Calculated properties

Nb$_{4}$Rh$_{4}$Sn$_{3}$Sb (space group P$\bar{4}$3m, No. 215) (+0.5% biaxial strain in the (111) plane) was studied in HSE03, where its computed energy band gap equals 0.00 eV.
ordered In$_{0.5}$Ga$_{0.5}$S$_{0.5}$Te$_{0.5}$ (space group P3m1, No. 156) was studied in PBEsol+D3(BJ), where its mean atomic volume equals 26.0 Å³ per atom.
Within HSE06, ordered Cd$_{0.25}$Zn$_{0.75}$S$_{0.75}$Te$_{0.25}$ (space group P3m1, No. 156) (-0.75% uniaxial strain along [1-100]) is found to have a unit-cell edge length a of 4.025 angstrom, a lattice parameter c of 13.30 angstrom, a density of 4.713 g cm⁻³, a mean distance to the closest neighbouring atom of 2.412 angstrom, a shortest S–X distance (X in the first shell) of 2.330 angstrom and a longest S–X distance (X = first-shell neighbor) of 2.546 angstrom.
Pt2PdSi (space group Fmmm) (on the lattice of Pt2PdAl) was studied in r2SCAN, where its electronic DOS in a window of about ±0.2 eV centered on the Fermi energy equals 0.235 states/eV per atom.